Relaxed structures from a DFT study of In on Ga's site at the Ga core of the perfect 60° dislocation in GaP (F-43m)

They can include metastable forms and reference structures, such as a clean host or a free molecule. Learned potentials proposed many of the starting structures, and made any amorphous part.

The defect in the dipole's cell (Ga287InP288), relaxed in r2SCAN:
576
Lattice="18.2202 -18.9769 -0.8794 21.7806 18.9769 0.4988 0 0 15.4207" pbc="T T T"
P 22.117 -3.567 -0.001
Ga 17.617 -2.767 -0.016
Ga 24.332 -2.759 0
P 20.066 -6.722 0.144
Ga 22.283 -5.935 0.124
P 15.468 -3.605 0.068
P 19.857 -16.208 0.193
Ga 15.505 -15.417 0.248
Ga 22.145 -15.411 0.192
P 22.301 -13.038 0.219
Ga 24.573 -12.278 0.235
Ga 17.869 -12.248 0.246
P 17.907 -9.887 0.247
P 24.622 -9.881 0.213
Ga 20.123 -9.088 0.203
P 26.879 -6.652 0.188
Ga 15.635 -5.952 0.203
P 29.168 -3.298 0.166
P 15.653 -13.057 0.305
Ga 26.877 -9.076 0.251
Ga 29.132 -5.763 0.251
P 10.66 -0.656 0.27
Ga 13.527 -9.116 0.361
P 13.47 -6.789 0.363
Ga 11.184 -2.925 0.389
Ga 31.635 -2.672 0.443
P 11.329 -9.892 0.484
Ga 9.107 -6.128 0.59
P 32.298 -0.379 0.607
P 38.899 -0.419 0.637
P 6.883 -6.778 0.695
P 9.096 -3.841 0.71
Ga 34.584 0.418 0.653
Ga 4.983 -2.746 0.845
P 35.061 2.759 0.809
Ga 33.12 6.773 0.927
P 5.524 -0.428 1.038
Ga 7.873 0.299 1.045
Ga 1.18 0.424 1.012
Ga 30.903 3.825 0.97
P 30.889 6.121 1.019
P 8.491 2.632 1.107
P 28.73 3.045 1.112
Ga 28.667 9.887 1.126
Ga 10.911 3.317 1.229
P 10.881 5.774 1.21
Ga 26.495 6.814 1.199
P 13.133 9.082 1.231
P 26.46 9.137 1.218
P 24.336 5.953 1.307
Ga 13.125 6.656 1.28
P 19.874 9.079 1.331
Ga 15.389 9.872 1.303
Ga 22.09 9.887 1.307
P 22.146 12.248 1.337
P 15.452 12.264 1.308
Ga 24.362 13.069 1.299
P 15.621 2.727 1.408
P 22.311 2.753 1.448
Ga 17.835 3.542 1.436
Ga 24.458 3.603 1.363
P 17.694 5.913 1.358
Ga 19.911 6.712 1.355
Ga 17.723 13.033 1.352
P 17.92 15.402 1.414
P 24.535 15.424 1.378
Ga 20.207 16.215 1.421
P 13.861 -0.512 1.494
Ga 16.009 0.369 1.59
P 20.52 -0.422 1.673
P 27.072 -0.367 1.668
Ga 22.686 0.406 1.653
P 18.757 -3.571 1.934
Ga 20.943 -2.769 1.897
Ga 28.926 0.891 1.894
P 25.57 -3.518 1.973
Ga 14.346 -2.809 1.977
Ga 27.828 -2.665 2.022
Ga 18.79 -15.404 2.128
Ga 21.195 -12.245 2.147
P 21.243 -9.874 2.134
Ga 23.483 -9.091 2.13
P 16.747 -6.737 2.131
P 23.446 -6.71 2.067
Ga 18.937 -5.93 2.064
Ga 25.683 -5.902 2.092
P 16.543 -16.23 2.163
P 18.954 -13.04 2.167
Ga 14.608 -12.227 2.247
P 27.998 -9.917 2.198
Ga 16.814 -9.088 2.179
P 30.267 -6.618 2.21
P 14.619 -9.89 2.275
Ga 12.372 -6.027 2.307
P 12.255 -3.709 2.294
Ga 10.228 -9.153 2.434
Ga 32.558 -5.892 2.352
P 32.717 -3.503 2.403
P 10.202 -6.849 2.491
Ga 35.065 -2.754 2.467
Ga 5.844 -5.963 2.647
P 35.578 -0.418 2.583
Ga 37.867 0.405 2.573
P 5.932 -3.627 2.748
Ga 8.144 -2.968 2.677
In 31.306 0.628 2.708
Ga 34.118 3.666 2.758
P 34.188 5.991 2.834
P 2.211 -0.397 2.934
P 31.908 3.059 2.887
P 8.765 -0.703 2.998
Ga 4.504 0.413 2.963
P 5.013 2.753 2.997
Ga 7.365 3.475 3.03
P 7.467 5.873 3.049
Ga 29.804 6.846 2.976
P 29.773 9.153 3.032
Ga 27.643 3.777 3.079
P 27.606 6.085 3.112
Ga 9.751 6.625 3.118
Ga 12.009 9.922 3.139
P 12.171 2.611 3.194
P 14.303 5.885 3.23
Ga 23.228 6.74 3.239
P 16.52 9.076 3.238
P 23.185 9.094 3.227
Ga 25.377 9.917 3.162
P 25.413 12.256 3.21
Ga 12.616 0.24 3.312
P 25.568 2.808 3.297
Ga 14.406 3.494 3.296
P 21.038 5.923 3.286
Ga 16.542 6.693 3.272
Ga 18.759 9.867 3.258
P 18.824 12.238 3.277
Ga 21.065 13.044 3.274
P 21.262 15.407 3.339
Ga 23.51 16.242 3.32
P 18.999 2.749 3.387
Ga 21.185 3.561 3.363
P 17.19 -0.426 3.565
P 23.834 -0.416 3.626
Ga 19.363 0.395 3.563
Ga 25.959 0.481 3.579
Ga 17.617 -2.766 3.84
P 15.469 -3.604 3.924
P 22.119 -3.565 3.854
Ga 24.334 -2.758 3.857
P 19.857 -16.207 4.048
Ga 22.146 -15.411 4.047
P 20.067 -6.721 4
P 26.88 -6.651 4.044
Ga 22.284 -5.934 3.98
P 29.17 -3.295 4.03
Ga 15.511 -15.415 4.106
P 22.301 -13.038 4.074
Ga 24.574 -12.278 4.09
Ga 17.87 -12.247 4.103
P 17.908 -9.886 4.102
P 24.623 -9.88 4.068
Ga 20.124 -9.087 4.059
Ga 26.877 -9.076 4.107
Ga 15.637 -5.95 4.059
Ga 29.134 -5.762 4.108
P 10.66 -0.655 4.125
P 15.655 -13.055 4.161
Ga 13.529 -9.113 4.217
P 13.471 -6.786 4.219
Ga 11.184 -2.924 4.244
P 11.332 -9.887 4.341
Ga 31.639 -2.676 4.349
Ga 9.107 -6.127 4.446
P 38.898 -0.418 4.493
Ga 34.603 0.424 4.54
P 6.883 -6.778 4.551
P 9.096 -3.84 4.565
Ga 4.983 -2.746 4.7
P 32.337 -0.391 4.697
P 35.068 2.763 4.665
Ga 30.904 3.852 4.845
Ga 33.125 6.779 4.783
P 5.524 -0.428 4.892
Ga 7.873 0.299 4.9
Ga 1.179 0.424 4.867
P 30.893 6.141 4.893
P 8.49 2.632 4.962
P 28.751 3.026 4.98
Ga 28.667 9.887 4.982
Ga 10.91 3.317 5.084
P 10.881 5.774 5.066
Ga 13.125 6.656 5.136
Ga 26.496 6.815 5.057
P 13.133 9.082 5.087
P 26.461 9.138 5.074
Ga 24.459 3.603 5.22
P 17.694 5.913 5.212
P 24.336 5.953 5.162
Ga 19.911 6.712 5.209
P 19.874 9.079 5.185
Ga 15.389 9.871 5.157
Ga 22.09 9.887 5.162
P 22.147 12.248 5.192
P 15.453 12.263 5.166
Ga 17.723 13.033 5.208
Ga 24.362 13.069 5.154
P 24.535 15.424 5.232
P 13.861 -0.511 5.349
P 15.62 2.727 5.263
P 22.312 2.753 5.305
Ga 17.835 3.542 5.291
P 17.92 15.403 5.269
Ga 20.207 16.216 5.277
Ga 16.009 0.369 5.446
P 20.521 -0.422 5.53
P 27.167 -0.332 5.541
Ga 22.686 0.406 5.515
P 18.757 -3.572 5.789
P 25.575 -3.51 5.828
Ga 14.346 -2.809 5.833
Ga 20.943 -2.769 5.753
Ga 29.085 0.877 5.783
P 23.449 -6.706 5.923
Ga 18.936 -5.932 5.92
Ga 25.686 -5.895 5.947
Ga 27.829 -2.651 5.881
P 16.548 -16.229 6.021
Ga 18.793 -15.403 5.985
P 18.956 -13.039 6.023
Ga 21.197 -12.244 6.002
P 21.245 -9.872 5.989
Ga 16.811 -9.092 6.035
Ga 23.485 -9.089 5.986
P 16.746 -6.74 5.987
Ga 14.6 -12.238 6.102
P 14.615 -9.898 6.13
P 27.997 -9.919 6.053
P 30.267 -6.622 6.067
P 12.255 -3.708 6.15
Ga 12.373 -6.026 6.163
Ga 32.561 -5.91 6.218
Ga 10.229 -9.151 6.291
P 10.202 -6.848 6.347
P 32.726 -3.531 6.279
Ga 35.071 -2.758 6.326
Ga 37.882 0.404 6.438
Ga 5.844 -5.963 6.502
Ga 8.144 -2.968 6.532
P 35.603 -0.422 6.456
P 5.932 -3.627 6.602
Ga 31.362 0.689 6.558
Ga 34.102 3.645 6.612
P 31.898 2.966 6.725
P 34.176 5.974 6.689
P 2.212 -0.397 6.788
Ga 4.505 0.414 6.818
Ga 29.799 6.857 6.841
P 8.765 -0.703 6.853
P 5.014 2.753 6.852
Ga 7.366 3.475 6.885
Ga 27.649 3.772 6.927
P 7.466 5.873 6.905
P 29.771 9.161 6.893
P 12.17 2.611 7.049
P 27.607 6.082 6.968
Ga 9.751 6.625 6.973
Ga 12.008 9.92 6.995
Ga 25.377 9.917 7.017
P 14.303 5.885 7.085
P 21.037 5.923 7.141
Ga 16.541 6.693 7.127
Ga 23.227 6.74 7.093
P 16.52 9.075 7.093
P 23.185 9.094 7.082
Ga 18.759 9.866 7.113
P 18.826 12.237 7.132
P 25.413 12.257 7.065
Ga 21.066 13.043 7.129
Ga 12.615 0.24 7.166
P 18.999 2.748 7.242
P 25.572 2.809 7.151
Ga 14.406 3.494 7.151
Ga 21.185 3.562 7.217
P 21.263 15.406 7.194
Ga 23.511 16.242 7.175
P 17.19 -0.427 7.42
Ga 19.362 0.394 7.418
Ga 25.985 0.484 7.426
P 23.853 -0.411 7.477
P 22.121 -3.563 7.709
Ga 17.617 -2.767 7.695
Ga 24.336 -2.755 7.712
Ga 22.285 -5.932 7.834
P 15.468 -3.606 7.779
P 19.859 -16.207 7.905
Ga 22.147 -15.41 7.903
P 22.302 -13.037 7.929
Ga 24.574 -12.277 7.946
P 24.623 -9.88 7.924
Ga 20.123 -9.087 7.914
P 20.068 -6.721 7.855
P 26.881 -6.649 7.899
Ga 15.636 -5.952 7.914
P 29.168 -3.294 7.882
Ga 15.508 -15.416 7.96
P 15.653 -13.056 8.016
Ga 17.869 -12.248 7.957
P 17.907 -9.886 7.957
Ga 26.877 -9.074 7.962
Ga 29.134 -5.759 7.962
P 10.659 -0.655 7.98
Ga 13.527 -9.117 8.072
P 13.47 -6.789 8.073
Ga 11.184 -2.924 8.099
P 11.329 -9.893 8.195
Ga 31.626 -2.637 8.183
Ga 9.106 -6.127 8.302
P 6.882 -6.776 8.408
P 9.095 -3.84 8.421
P 38.91 -0.421 8.354
P 32.25 -0.313 8.436
Ga 34.567 0.426 8.381
P 35.064 2.761 8.52
Ga 4.984 -2.745 8.555
Ga 33.121 6.772 8.637
P 5.526 -0.427 8.747
Ga 1.187 0.424 8.725
Ga 30.907 3.817 8.683
P 30.895 6.113 8.738
Ga 7.874 0.3 8.755
P 8.491 2.632 8.818
P 28.749 3.011 8.831
Ga 28.665 9.89 8.841
Ga 10.91 3.317 8.94
P 10.881 5.773 8.921
Ga 26.495 6.814 8.911
P 13.134 9.08 8.942
P 26.46 9.137 8.93
P 24.335 5.953 9.017
Ga 13.125 6.655 8.991
P 19.874 9.078 9.04
Ga 15.391 9.864 9.016
Ga 22.089 9.887 9.017
P 22.147 12.248 9.046
P 15.458 12.253 9.027
Ga 24.362 13.07 9.008
P 15.619 2.726 9.118
Ga 17.834 3.541 9.145
Ga 24.461 3.603 9.072
P 17.694 5.911 9.066
Ga 19.91 6.712 9.064
Ga 17.726 13.03 9.064
P 17.925 15.399 9.127
P 24.536 15.425 9.087
Ga 20.211 16.213 9.133
P 13.859 -0.513 9.204
P 22.312 2.753 9.158
Ga 16.007 0.368 9.3
P 20.525 -0.422 9.382
P 27.162 -0.336 9.401
Ga 22.693 0.406 9.364
P 18.757 -3.572 9.644
Ga 20.943 -2.769 9.607
P 25.574 -3.511 9.683
Ga 14.345 -2.81 9.687
Ga 27.829 -2.654 9.736
Ga 29.072 0.874 9.672
Ga 18.791 -15.404 9.84
P 21.244 -9.873 9.844
Ga 23.485 -9.089 9.841
P 16.746 -6.741 9.842
P 23.448 -6.706 9.778
Ga 18.935 -5.932 9.774
Ga 25.685 -5.896 9.802
P 16.544 -16.23 9.875
P 18.955 -13.04 9.878
Ga 21.196 -12.244 9.857
P 27.998 -9.917 9.908
Ga 16.81 -9.093 9.89
P 30.268 -6.618 9.92
Ga 14.599 -12.239 9.958
P 14.614 -9.899 9.985
Ga 12.372 -6.028 10.017
P 12.255 -3.71 10.005
Ga 10.227 -9.155 10.145
Ga 32.559 -5.892 10.062
P 32.719 -3.504 10.113
P 10.201 -6.851 10.202
Ga 35.068 -2.754 10.177
P 35.582 -0.418 10.294
Ga 37.871 0.403 10.284
Ga 5.842 -5.961 10.358
Ga 8.143 -2.968 10.388
Ga 31.363 0.694 10.389
P 5.931 -3.625 10.458
Ga 34.1 3.645 10.467
P 34.175 5.973 10.544
P 2.219 -0.398 10.645
P 31.897 2.967 10.581
P 8.764 -0.702 10.709
Ga 4.509 0.413 10.674
P 5.015 2.753 10.707
Ga 7.367 3.475 10.74
Ga 29.803 6.841 10.688
P 29.773 9.149 10.743
Ga 27.649 3.767 10.778
P 7.467 5.874 10.76
P 27.607 6.077 10.82
Ga 9.752 6.626 10.829
Ga 12.009 9.922 10.849
P 12.17 2.61 10.905
P 14.303 5.884 10.941
Ga 23.225 6.741 10.947
P 16.523 9.069 10.95
P 23.183 9.095 10.937
Ga 25.375 9.919 10.871
P 25.412 12.258 10.92
Ga 12.616 0.239 11.022
P 25.57 2.807 11.005
Ga 14.406 3.493 11.006
P 21.036 5.923 10.996
Ga 16.543 6.688 10.983
Ga 18.76 9.864 10.969
P 18.828 12.234 10.988
Ga 21.068 13.041 10.985
P 21.266 15.404 11.05
Ga 23.514 16.241 11.031
P 18.997 2.748 11.096
Ga 21.183 3.562 11.07
P 17.188 -0.428 11.273
P 23.847 -0.413 11.331
Ga 19.36 0.394 11.269
Ga 25.978 0.482 11.281
Ga 17.616 -2.768 11.549
P 15.468 -3.606 11.634
P 22.12 -3.564 11.564
Ga 24.334 -2.756 11.566
P 20.067 -6.722 11.71
Ga 22.284 -5.933 11.689
P 29.167 -3.294 11.736
P 19.858 -16.208 11.759
Ga 15.506 -15.417 11.815
Ga 22.147 -15.411 11.757
P 22.301 -13.038 11.784
Ga 24.574 -12.278 11.801
Ga 17.868 -12.248 11.812
P 17.907 -9.887 11.812
P 24.623 -9.88 11.778
Ga 20.123 -9.088 11.769
Ga 26.877 -9.075 11.817
P 26.88 -6.65 11.753
Ga 15.635 -5.953 11.769
Ga 29.133 -5.76 11.817
P 10.66 -0.656 11.835
P 15.652 -13.057 11.871
Ga 13.526 -9.118 11.927
P 13.469 -6.79 11.928
Ga 11.184 -2.925 11.954
Ga 31.626 -2.639 12.031
P 11.329 -9.894 12.05
Ga 9.106 -6.128 12.156
P 38.907 -0.421 12.199
Ga 34.569 0.425 12.232
P 6.882 -6.777 12.26
P 9.095 -3.84 12.275
P 32.256 -0.316 12.257
Ga 4.983 -2.745 12.412
P 35.063 2.76 12.375
Ga 30.904 3.815 12.541
Ga 33.12 6.771 12.493
P 5.526 -0.428 12.605
Ga 7.874 0.3 12.611
Ga 1.185 0.423 12.576
P 30.895 6.111 12.592
P 8.491 2.632 12.673
P 28.744 3.012 12.687
Ga 28.665 9.888 12.69
Ga 10.911 3.317 12.795
P 10.881 5.773 12.776
Ga 13.125 6.655 12.846
Ga 26.492 6.817 12.759
P 13.134 9.081 12.797
P 26.459 9.139 12.781
Ga 24.455 3.604 12.923
P 17.694 5.911 12.924
P 24.333 5.954 12.87
Ga 19.91 6.711 12.92
P 19.875 9.077 12.897
Ga 15.391 9.866 12.866
Ga 22.089 9.886 12.873
P 22.147 12.247 12.903
P 15.457 12.255 12.869
Ga 17.726 13.03 12.917
Ga 24.362 13.069 12.865
P 24.535 15.424 12.944
P 15.62 2.726 12.973
P 22.308 2.754 13.011
Ga 17.834 3.541 13.001
P 17.925 15.4 12.976
Ga 20.211 16.214 12.986
P 13.86 -0.512 13.059
P 20.514 -0.424 13.234
Ga 16.009 0.368 13.155
Ga 22.678 0.406 13.211
P 27.155 -0.337 13.255
P 18.755 -3.573 13.499
P 25.572 -3.512 13.538
Ga 14.346 -2.81 13.543
Ga 20.941 -2.77 13.462
Ga 29.066 0.873 13.521
P 23.448 -6.707 13.633
Ga 18.935 -5.933 13.63
Ga 27.826 -2.656 13.589
P 16.545 -16.23 13.729
Ga 18.791 -15.404 13.694
P 18.955 -13.04 13.732
Ga 21.196 -12.245 13.712
P 21.244 -9.873 13.699
Ga 16.809 -9.093 13.745
Ga 23.484 -9.09 13.696
P 16.745 -6.741 13.697
Ga 25.684 -5.898 13.657
Ga 14.598 -12.239 13.813
P 14.614 -9.9 13.84
P 27.997 -9.918 13.763
P 30.267 -6.621 13.774
Ga 12.372 -6.028 13.872
Ga 32.561 -5.905 13.907
P 12.255 -3.709 13.86
Ga 10.228 -9.153 13.999
P 32.726 -3.526 13.95
Ga 35.07 -2.757 14.028
P 10.202 -6.85 14.057
P 35.596 -0.421 14.139
Ga 37.877 0.403 14.133
Ga 5.843 -5.963 14.213
Ga 8.144 -2.968 14.243
Ga 31.366 0.684 14.215
P 5.932 -3.627 14.313
Ga 34.098 3.643 14.322
P 31.895 2.958 14.438
P 34.174 5.972 14.4
P 2.212 -0.397 14.5
Ga 4.504 0.413 14.529
Ga 29.799 6.85 14.537
P 8.765 -0.703 14.564
P 5.014 2.753 14.562
Ga 7.366 3.475 14.595
Ga 27.635 3.781 14.623
P 7.467 5.873 14.615
P 29.771 9.156 14.595
P 27.602 6.088 14.67
Ga 9.751 6.625 14.684
Ga 12.008 9.921 14.704
Ga 25.377 9.916 14.726
P 12.171 2.611 14.76
P 14.303 5.885 14.796
Ga 16.542 6.693 14.838
Ga 23.227 6.74 14.803
P 16.52 9.075 14.804
P 23.185 9.094 14.793
Ga 18.759 9.866 14.824
P 18.825 12.237 14.843
P 25.413 12.256 14.776
Ga 21.066 13.043 14.84
Ga 12.616 0.239 14.877
P 25.562 2.81 14.856
Ga 14.406 3.494 14.862
Ga 21.184 3.561 14.927
P 21.037 5.922 14.852
P 21.263 15.406 14.905
Ga 23.511 16.242 14.886
P 18.999 2.748 14.952
P 17.189 -0.427 15.129
Ga 19.362 0.394 15.127
Ga 25.942 0.481 15.114
P 23.821 -0.419 15.176
